Simulation summary

Within GGA-PBEsol, Zr₈SiCN₆ (space group C2/m) (remark: doubtful: the cell and its end members may not have kept one structure) is found to have a ΔE_mix vs. P2/m Zr₄CN₃ and P2/m Zr₄SiN₃ of 46.60 meV/atom.